Simulation summary

Bi2CZr2 [R-3m]; r²SCAN+rVV10; mean Bader charge (Zr): 1.62 e; mean Bader charge (C): -2.22 e; mean Bader charge (Bi): -0.51 e
Ba2GaIr [R3m]; r²SCAN+rVV10; mean Bader charge (Ba): 0.82 e; mean Bader charge (Ir): -1.62 e; mean Bader charge (Ga): -0.02 e
Bi12InRh4 [Im-3]; r²SCAN+rVV10; mean Bader charge (Rh): -0.57 e; mean Bader charge (In): 0.34 e; mean Bader charge (Bi): 0.16 e
Te4V2Zn [I41/amd]; r²SCAN+rVV10; mean Bader charge (Zn): 0.57 e; mean Bader charge (V): 1.17 e; mean Bader charge (Te): -0.73 e
Ga3IrSc2 [Fmmm]; r2SCAN; mean Bader charge (Sc): 1.57 e; mean Bader charge (Ir): -1.82 e; mean Bader charge (Ga): -0.44 e
Ca2O6OsRu [P21/m]; r2SCAN; mean Bader charge (Ca): 1.60 e; mean Bader charge (Ru): 1.66 e; mean Bader charge (Os): 2.16 e; mean Bader charge (O): -1.17 e
BiCa2Ga3Pt4 [P-4m2]; r2SCAN; mean Bader charge (Ca): 1.47 e; mean Bader charge (Pt): -1.15 e; mean Bader charge (Ga): 0.46 e; mean Bader charge (Bi): 0.27 e
GePPd4 [Pnma]; r2SCAN; mean Bader charge (Pd): -0.09 e; mean Bader charge (Ge): 0.41 e; mean Bader charge (P): -0.04 e
CoNpS3Tl [Cmcm]; r2SCAN; mean Bader charge (Tl): 0.67 e; mean Bader charge (Co): 0.65 e; mean Bader charge (Np): 1.94 e; mean Bader charge (S): -1.09 e
Ba2AgAu4Si3 [P-4m2]; r2SCAN; mean Bader charge (Ba): 1.32 e; mean Bader charge (Ag): -0.01 e; mean Bader charge (Au): -0.85 e; mean Bader charge (Si): 0.26 e
B3Ni10Ti [Fm-3m]; r2SCAN; mean Bader charge (Ti): 1.52 e; mean Bader charge (Ni): -0.06 e; mean Bader charge (B): -0.31 e
LiN4ReSr2 [P21/m]; r2SCAN; mean Bader charge (Li): 0.88 e; mean Bader charge (Sr): 1.52 e; mean Bader charge (Re): 2.17 e; mean Bader charge (N): -1.53 e
In4LaS8Sn [R3m]; r²SCAN+rVV10; mean Bader charge (La): 1.99 e; mean Bader charge (In): 1.32 e; mean Bader charge (Sn): 1.04 e; mean Bader charge (S): -1.04 e
MgO6ThU [P-31c]; r2SCAN; mean Bader charge (Mg): 1.76 e; mean Bader charge (Th): 2.86 e; mean Bader charge (U): 2.98 e; mean Bader charge (O): -1.27 e
CoGa7La2 [P-4m2]; r2SCAN; mean Bader charge (La): 1.45 e; mean Bader charge (Co): -0.29 e; mean Bader charge (Ga): -0.37 e
MoNb2Ta [I4/mmm]; r2SCAN; mean Bader charge (Ta): 0.16 e; mean Bader charge (Nb): 0.22 e; mean Bader charge (Mo): -0.59 e
Li3CuF6 [Pna21]; r2SCAN; mean Bader charge (Li): 0.92 e; mean Bader charge (Cu): 1.76 e; mean Bader charge (F): -0.75 e
CuPdPtSn [F-43m]; r2SCAN; mean Bader charge (Pd): -0.37 e; mean Bader charge (Pt): -0.87 e; mean Bader charge (Cu): 0.30 e; mean Bader charge (Sn): 0.94 e
Sr5Ga6O14 [P21/c]; r2SCAN; mean Bader charge (Sr): 1.63 e; mean Bader charge (Ga): 1.88 e; mean Bader charge (O): -1.39 e
tetragonal magnesium difluoride; r2SCAN; mean Bader charge (Mg): 1.80 e; mean Bader charge (F): -0.90 e
Ni3RhZn [P21/m]; r2SCAN; mean Bader charge (Ni): 0.01 e; mean Bader charge (Rh): -0.40 e; mean Bader charge (Zn): 0.36 e
BiZr3 [P4/mmm]; r2SCAN; mean Bader charge (Zr): 0.51 e; mean Bader charge (Bi): -1.52 e
AgBi2O8Pu [C2/m]; r2SCAN; mean Bader charge (Ag): 1.20 e; mean Bader charge (Bi): 2.07 e; mean Bader charge (Pu): 2.76 e; mean Bader charge (O): -1.01 e
LaNb3O9 [C2]; r2SCAN; mean Bader charge (La): 2.20 e; mean Bader charge (Nb): 2.91 e; mean Bader charge (O): -1.22 e
Pu2Se6Tl3Y [C2/m]; r²SCAN+rVV10; mean Bader charge (Tl): 0.56 e; mean Bader charge (Y): 1.95 e; mean Bader charge (Pu): 1.72 e; mean Bader charge (Se): -1.18 e
La2P4Rh3Zn [P-4m2]; r2SCAN; mean Bader charge (La): 1.58 e; mean Bader charge (Rh): -0.44 e; mean Bader charge (Zn): 0.50 e; mean Bader charge (P): -0.59 e
Cl8CuK2U [P2/m]; r²SCAN+U; mean Bader charge (K): 0.88 e; mean Bader charge (Cu): 0.70 e; mean Bader charge (U): 2.53 e; mean Bader charge (Cl): -0.62 e
Ni3Te2 [P21/m]; r2SCAN; mean Bader charge (Ni): 0.05 e; mean Bader charge (Te): -0.08 e
Ba3Cl2O5Y2 [I4/mmm]; r2SCAN; mean Bader charge (Ba): 1.56 e; mean Bader charge (Y): 2.15 e; mean Bader charge (O): -1.47 e; mean Bader charge (Cl): -0.83 e
C12H16Cs2N12O16Zn [C2/m]; r²SCAN+rVV10; mean Bader charge (Cs): 0.93 e; mean Bader charge (Zn): 1.39 e; mean Bader charge (C): 1.96 e; mean Bader charge (O): -1.26 e; mean Bader charge (N): -1.34 e; mean Bader charge (H): 0.58 e
AlFeIrV [F-43m]; r2SCAN; mean Bader charge (V): 1.16 e; mean Bader charge (Fe): -0.37 e; mean Bader charge (Ir): -2.81 e; mean Bader charge (Al): 2.02 e
C8H4ClF3N4 [P212121]; r²SCAN+rVV10; mean Bader charge (C): 0.74 e; mean Bader charge (H): 0.13 e; mean Bader charge (N): -1.04 e; mean Bader charge (Cl): -0.19 e; mean Bader charge (F): -0.68 e